Computed values

* a-SiO2 surface at a coverage of 4.1 OH/nm², band of the symmetric C-H stretch of CH3 bonded to C (2 modes per cell) at the reacting site after the step O-H* + SiMe3(NEt2) → O-SiMe2(NEt2)* + CH4, 1.5 nm² cell: r2SCAN+rVV10 (remark: such values missed their lab check in r2SCAN+rVV10; one small patch, and a learned potential made the glass; the product may have lower forms) harmonic vibrational frequency (intensity-weighted average) 3025 1/cm, band position with Morse anharmonic correction 2897 1/cm, harmonic wavenumber with deuterium substituted for hydrogen 2174 1/cm
* hydroxylated m-HfO2(-111) surface (OH coverage: 2.3 nm⁻² terminal, 2.3 nm⁻² bridging), band of the Ru-C stretch of CH bonded to two C and Ru (2 modes per cell) at the reacting site after the step O-H* + Ru(EtCp)(dmpd) → O-Ru(EtCp)* + Hdmpd (dmpd = 2,4-dimethylpentadienyl), 1.3 nm² cell: r2SCAN+rVV10 (remark: such values missed their lab check in r2SCAN+rVV10; the product may have lower forms) harmonic vibrational frequency (intensity-weighted average) 431 1/cm, harmonic wavenumber with deuterium substituted for hydrogen 401 1/cm